| formula | space group | method | result |
|---|---|---|---|
| Sr2Ca3Pd4 | P21/c | r²SCAN | ⟨q_Bader⟩(Sr) 1.30 e; ⟨q_Bader⟩(Ca) 1.31 e; ⟨q_Bader⟩(Pd) -1.63 e |
| tetragonal BiPd7P2 | I4/mmm, no. 139 | r²SCAN | ⟨q_Bader⟩(Pd) -0.09 e; ⟨q_Bader⟩(Bi) 0.57 e; ⟨q_Bader⟩(P) 0.02 e |
| tetragonal Ga3Ag5Ba2 | P-4m2, no. 115 | r²SCAN | ⟨q_Bader⟩(Ba) 1.28 e; ⟨q_Bader⟩(Ag) -0.38 e; ⟨q_Bader⟩(Ga) -0.22 e |
| trigonal RhHgCsF6 | P312, no. 149 | r²SCAN | ⟨q_Bader⟩(Cs) 0.96 e; ⟨q_Bader⟩(Hg) 1.29 e; ⟨q_Bader⟩(Rh) 1.68 e; ⟨q_Bader⟩(F) -0.66 e |
| InHf3N2 | P63/mmc | r²SCAN | ⟨q_Bader⟩(In) -0.84 e; ⟨q_Bader⟩(Hf) 1.61 e; ⟨q_Bader⟩(N) -1.99 e |
| Mg2NiRhP2 | Ibam | r²SCAN | ⟨q_Bader⟩(Mg) 1.63 e; ⟨q_Bader⟩(Ni) -0.05 e; ⟨q_Bader⟩(Rh) -0.61 e; ⟨q_Bader⟩(P) -1.31 e |
| Ba2Ir2Ga2B | C2/m | r²SCAN | ⟨q_Bader⟩(Ba) 1.29 e; ⟨q_Bader⟩(Ir) -1.38 e; ⟨q_Bader⟩(Ga) -0.05 e; ⟨q_Bader⟩(B) 0.26 e |
| trigonal MoInMnF6 | P-31c, no. 163 | r2SCAN+U | ⟨q_Bader⟩(Mn) 1.65 e; ⟨q_Bader⟩(In) 0.99 e; ⟨q_Bader⟩(Mo) 2.15 e; ⟨q_Bader⟩(F) -0.80 e |
| antifluorite dilithium telluride | - | r²SCAN | ⟨q_Bader⟩(Li) 0.88 e; ⟨q_Bader⟩(Te) -1.76 e |
| monoclinic NbScCa2O6 | C2/m, no. 12 | r²SCAN | ⟨q_Bader⟩(Ca) 1.61 e; ⟨q_Bader⟩(Sc) 2.10 e; ⟨q_Bader⟩(Nb) 2.87 e; ⟨q_Bader⟩(O) -1.37 e |
| tetragonal Ga4ZnSc5 | P4/mmm, no. 123 | r²SCAN | ⟨q_Bader⟩(Sc) 1.39 e; ⟨q_Bader⟩(Zn) -1.31 e; ⟨q_Bader⟩(Ga) -1.40 e |
| orthorhombic Sn2Mn3 | Pnma, no. 62 | r²SCAN | ⟨q_Bader⟩(Mn) 0.31 e; ⟨q_Bader⟩(Sn) -0.46 e |
| hexagonal AlIrTi | P6_3/mmc, no. 194 | r²SCAN | ⟨q_Bader⟩(Ti) 1.34 e; ⟨q_Bader⟩(Ir) -3.15 e; ⟨q_Bader⟩(Al) 1.80 e |
| tetragonal ordered Mg0.5Cd0.5S | P4/mmm, no. 123 | r²SCAN | ⟨q_Bader⟩(Mg) 1.71 e; ⟨q_Bader⟩(Cd) 1.02 e; ⟨q_Bader⟩(S) -1.37 e |
| rhombohedral SnNaS2 | R-3m, no. 166 | r²SCAN | ⟨q_Bader⟩(Na) 0.85 e; ⟨q_Bader⟩(Sn) 1.35 e; ⟨q_Bader⟩(S) -1.10 e |
| rhombohedral CoCaSr3O6 | R-3c, no. 167 | r2SCAN+U | ⟨q_Bader⟩(Sr) 1.58 e; ⟨q_Bader⟩(Ca) 1.51 e; ⟨q_Bader⟩(Co) 1.59 e; ⟨q_Bader⟩(O) -1.31 e |